Simulation summary

When an O atom (bonded to 1 In, 1 Ga and 1 Zn; 2.82 Å from the defect) at an O vacancy holding two H (charge +2; as one H on metal and a hydroxyl; the missing O was bonded to 2 Ga and 1 Zn; nearest metals Ga at 1.8 Å, Zn at 2.0 Å, Ga at 2.7 Å, Zn at 3.1 Å and Zn at 3.6 Å) in low-density a-InGaZnO4 (ρ = 5.24 g/cm³) is calculated with LAK on r²SCAN geometries (remark: such values missed their lab check; a learned potential made the glass), the C_Q (e²qQ/h) of ¹⁷O is 5.23 MHz.